Calculated properties

YbAu3 (Pmmn), (100) surface, 7.4 Å film
functional: r2SCAN meta-GGA
work function φ: 4.02 eV

Au₂Nb₃ (I4/mmm, #139), Ga_Au, site fraction 1/10
functional: DFT (PBEsol)
density of states N(E) averaged over approximately EF ± 0.4 eV: 0.605 states/eV per atom

ZnLaCa (110) (I4mm, #107), 10.2 Å thick film
functional: HSE06 hybrid DFT
calculated VBM–CBM gap: 0.00 eV

Ga₂In₂S₃Te (Pm, #6), Pb_In (6-fold site), site fraction 1/8
functional: AM05
M_tot per cell: 0.996 μ_B
maximum local spin moment: 0.173 μ_B

GaIn₃Sc₂N₆ (C2/m, #12)
functional: r2SCAN meta-GGA
cell parameter a: 10.11 angstrom
b: 4.557 angstrom
c-axis lattice parameter: 6.433 angstrom

WNbS₃Se (Pm, #6), neutral V_Nb, supercell of 36 atoms
functional: r2SCAN+D3(BJ)
mean outward relaxation of the nearest neighbours around the defect: 0.062 angstrom
displacement d_max of the most displaced host atom: 0.149 angstrom

Al₂GaP₃ (10-10) (P31m, #157), 17.3 Å thick film
functional: PBEsol+D3
electron affinity (EA): 3.94 eV

MnFe2CoNi2 (P4mm)
functional: HSEsol
calculated VBM–CBM gap: 0.00 eV

VWO₄ (100) (Pmn2₁, #31), 5.6 Å thick film
functional: DFT (PBEsol)
density of states N(E) averaged over approximately EF ± 0.2 eV: 0.418 states/eV per atom
spin polarisation near the Fermi level: 37.88 %
maximum local spin moment: 1.263 μ_B

CrRh3 (I4/mmm)
functional: DFT (PBEsol)
density of states N(E) averaged over approximately EF ± 0.2 eV: 1.166 states/eV per atom
Fermi-surface average of vF: 3.798 10⁵ m/s
spin polarisation near the Fermi level: 16.37 %
maximum local spin moment: 1.375 μ_B

ScLu₂Mg₃N₃O₃ (C2/m, #12)
functional: HSE06 hybrid DFT
incompressibility: 175 GPa

chalcopyrite AlAgS₂
functional: PET-OMat-S (machine-learned potential)
modulus of rigidity (Hill average): 19.83 GPa
VRH Young's modulus: 53.88 GPa
C11: 83.77 GPa
C12: 55.01 GPa
C13: 54.90 GPa
C33: 75.64 GPa

Ca4Zn2N2BiSb (I4/mmm)
functional: PET-OMAD-S (machine-learned potential)
transverse elastic wave velocity in the polycrystal: 3.102 km s⁻¹
Debye temperature ΘD from the average sound velocity: 377.7 K

Ge₂SnF₈ (C2/m, #12), 2D sheet, 1-layer slab
functional: r2SCAN+rVV10
energy of cleavage: 0.23 J/m²

Ti2Rh6B (Fm-3m)
functional: DFT-LDA
density of states N(E) averaged over approximately EF ± 0.4 eV: 0.548 states/eV per atom

CrRb₂H₅ (P4/mmm, #123), neutral V_Cr, 32-atom supercell, referenced to the pure elements
functional: TM
remark: not the ground state; doubtful: it includes the strain energy of another functional's geometry
formation energy E_f: 0.86 eV